CuMn2Br5 (Cm) by r2SCAN+U+rVV10 => NN Cu–Br separation 2.29 angstrom, NN Mn–Br separation 2.48 angstrom
scandium iridium telluride (Sc7Ir2Te2) (Imm2, orthorhombic) by r2SCAN meta-GGA => NN Sc–Ir separation 2.66 angstrom, NN Sc–Te separation 2.92 angstrom